Simulation summary

* NiZnSn2, (10-10) film, about 7 Å thick, with In for the outermost Sn: MS2 (remark: doubtful) electronic density of states near the Fermi level (within about 0.2 eV) 0.526 states/eV per atom